Computed values

AsNaZn (space group P4/nmm, #129) by PBEsol on HSE06 bands + spin-orbit coupling => directionally averaged electron mobility at 300 K 1040 cm² V⁻¹ s⁻¹, electron mobility in the ab plane at 300 K 1082 cm² V⁻¹ s⁻¹, electron mobility along the c axis at 300 K 954.9 cm² V⁻¹ s⁻¹, 300 K hole mobility μ$_{p}$, avg. over crystal directions 91.61 cm² V⁻¹ s⁻¹, in-plane (ab) hole mobility at 300 K 122.3 cm² V⁻¹ s⁻¹, c-axis μ$_{p}$ at 300 K 30.23 cm² V⁻¹ s⁻¹
Bi$_{2}$O$_{2}$S (space group P$\bar{3}$m1, #164), (0001)-plane biaxial strain: -2% by PBEsol on HSE06 bands + spin-orbit coupling => directionally averaged electron mobility at 300 K 83.73 cm² V⁻¹ s⁻¹, average electron mobility μ$_{e}$ parallel to the strain plane at 300 K 79.28 cm² V⁻¹ s⁻¹, electron mobility perpendicular to the strained plane at 300 K 92.63 cm² V⁻¹ s⁻¹, 300 K hole mobility μ$_{p}$, avg. over crystal directions 20.01 cm² V⁻¹ s⁻¹, mean in-plane hole mobility at 300 K (plane of strain) 25.08 cm² V⁻¹ s⁻¹, μ$_{h}$ (300 K, perpendicular to the strained plane) 9.860 cm² V⁻¹ s⁻¹
GeMgP$_{2}$ (space group I$\bar{4}$2d, #122) by PBEsol on HSE06 bands + spin-orbit coupling => directionally averaged electron mobility at 300 K 427.0 cm² V⁻¹ s⁻¹, electron mobility in the ab plane at 300 K 472.9 cm² V⁻¹ s⁻¹, electron mobility along the c axis at 300 K 335.0 cm² V⁻¹ s⁻¹, 300 K hole mobility μ$_{p}$, avg. over crystal directions 306.1 cm² V⁻¹ s⁻¹, in-plane (ab) hole mobility at 300 K 246.2 cm² V⁻¹ s⁻¹, c-axis μ$_{p}$ at 300 K 425.9 cm² V⁻¹ s⁻¹
InAlSb2 (space group R3m) by PBEsol on HSE06 bands + spin-orbit coupling (remark: doubtful: differences from other cells or methods may come from unequal k-meshes, smearings or other settings) => directionally averaged electron mobility at 300 K 7705 cm² V⁻¹ s⁻¹, electron mobility in the ab plane at 300 K 7967 cm² V⁻¹ s⁻¹, electron mobility along the c axis at 300 K 7179 cm² V⁻¹ s⁻¹